Simulation summary

With PBEsol, we obtain for a (11-20) film of NiCu (about 7 Å thick ({110} on the underlying cubic axes), with Ru for the outermost Cu) a density of states within about 0.2 eV of the Fermi energy of 1.273 states/eV per atom, a spin polarization ratio near the Fermi energy of -50.40 % and a maximum local spin moment of 1.645 μB.

Calculations on a chlorine atom occupying a sulfur lattice site (4-fold site) in KFe$_2$S$_3$ (Cmcm) (1 out of 12) with PBEsol (remark: doubtful) yield a density of states within about 0.4 eV of the Fermi energy of 0.469 states/eV per atom, a spin polarization ratio near the Fermi energy of 16.63 %, a net magnetic moment of the simulation cell (spin only) of 5.016 μB and a maximum local spin moment of 2.172 μB.

With LDA (VWN), we obtain for a cobalt atom occupying a lithium lattice site in KLiTe (P4/nmm) (+1.5% equibiaxial strain parallel to (001), Co doping level 25%) a net magnetic moment of the simulation cell (spin only) of 2 μB and a maximum local spin moment of 1.702 μB.

With SevenNet-l3i5 (machine-learned potential), we obtain for a neutral fluorine-site vacancy (site 2 of 3) in ordered Na$_{0.6}$K$_{0.4}$F (R$\bar{3}$m) (30-atom host supercell, chemical potentials taken from the elemental phases) a defect formation enthalpy ΔH$_f$ of 5.02 eV.

With PBEsol, we obtain for a phosphorus atom occupying a carbon lattice site (3-fold site) in ZrSiC$_2$ (R3m) (1 out of 14) an a of 3.322 Å, a unit cell dimension c of 17.10 Å, an average nearest-neighbor distance at the 3-coordinate dopant site of 2.331 Å and a lattice volume change on a per-atom basis of 3.503 %.

With SevenNet-l3i5 (machine-learned potential), we obtain for ordered InP$_{0.5}$Sb$_{0.5}$(11$\bar{2}$0) surface (R3m) (slab thickness = 8.8 Å) a γ$_{surf}$ of 0.34 J/m^2.

With LDA, we obtain for a carbon atom occupying a nitrogen lattice site (next to 6 Sc) in Sc$_2$InN$_3$ (P$\bar{3}$m1) (1 out of 12) (remark: doubtful: it includes the strain energy of another functional's geometry) a substitution energy E$_{sub}$ of 4.58 eV.

With HSE06@PBE, we obtain for HfSiO$_4$(010) surface (Cmmm) (slab thickness = 16.4 Å) an E$_{vac}$ − E$_{CBM}$ of 4.90 eV.

Calculations on Co substituting for Mn in MnFeNi2 (P4/mmm) (25% Co) with PBE yield a net magnetic moment of the simulation cell (spin only) of 27.27 μB.

With PBEsol, we obtain for a neutral Cd interstitial in Cd4Te3Se (P-43m) (32-atom cell, from the pure elements) (remark: doubtful) a defect formation enthalpy ΔH$_f$ of 1.75 eV.

With r2SCAN, we obtain for the neutral indium self-interstitial in ordered Ga$_{0.25}$In$_{0.75}$N (P$\bar{4}$3m) (32-atom host supercell, chemical potentials taken from the elemental phases) a defect formation enthalpy ΔH$_f$ of 6.04 eV.

Calculations on Rb$_2$HfF$_6$ (P$\bar{3}$m1) with HSE06 yield a calculated E$_g$ of 9.25 eV.

With PBE, we obtain for the (110) surface of Nb3Mo4 (C2/m) (13.1 Å film) an electron work function of 4.09 eV.

With PW91, we obtain for NiAs-type VP(10$\bar{1}$0) surface (slab thickness = 5.4 Å) an electron work function of 4.71 eV.

With r2SCAN, we obtain for a (001) film of CaCl2 (about 10 Å thick) an ionization energy of 7.10 eV.

Calculations on Hf$_5$TiCr$_2$N$_8$ (I4/mmm) with SCAN (remark: doubtful: it includes the strain energy of another functional's geometry) yield a formation energy of -1.59 eV per atom.

With PBEsol, we obtain for a copper atom occupying a zinc lattice site in ZnSiP$_2$ (P3m1) (25% Cu-doped) (remark: doubtful: the k-mesh, or the interpolation on it, may be too coarse) a density of states within about 0.4 eV of the Fermi energy of 0.221 states/eV per atom.

With revPBE, we obtain for a platinum atom occupying a copper lattice site in WMoCuAl$_5$ (P4/mmm) (1 out of 4) a density of states within about 0.4 eV of the Fermi energy of 0.284 states/eV per atom.

Calculations on ordered Hf$_{0.5}$Zr$_{0.5}$O$_2$ (P2$_1$) with PBE yield an a of 5.175 Å, a b of 5.228 Å, a unit cell dimension c of 5.365 Å, a D$_{calc}$ of 7.747 g cm⁻³, a mean NN distance of 2.091 Å and a β angle of the conventional unit cell of 99.66 deg.

With r2SCAN, we obtain for a lithium atom occupying a sodium lattice site (site 3 of 3) in Na$_3$BiO$_4$ (P2/c) (1 out of 12) a substitution energy E$_{sub}$ of -0.24 eV.

Calculations on IrPd$_2$NiGe$_2$(001) surface (P$\bar{4}$m2) (slab thickness = 12.9 Å) with PBEsol yield a density of states within about 0.2 eV of the Fermi energy of 0.485 states/eV per atom.

With SevenNet-0 (machine-learned potential), we obtain for a germanium atom occupying a silicon lattice site (site 4 of 4) in ordered Sn$_{0.2}$Si$_{0.8}$C (P3m1) (1 out of 16) a substitution energy E$_{sub}$ of 1.21 eV.

Calculations on neutral antisite tellurium on the cadmium sublattice (next to 3 Se and 1 Te) in ordered CdSe$_{0.5}$Te$_{0.5}$ (R3m) (calculated in a cell of 28 atoms) with HSE06@PBE yield a calculated largest energy gap near the Fermi level of 1.319 eV and a calculated E$_{gap}$ (HOMO-LUMO) of 1.319 eV.

Calculations on a neutral niobium-site vacancy in BaSrNb$_2$O$_6$ (Fm$\bar{3}$m) (30-atom host supercell, chemical potentials taken from the elemental phases) with PBE yield a defect formation enthalpy ΔH$_f$ of 2.56 eV.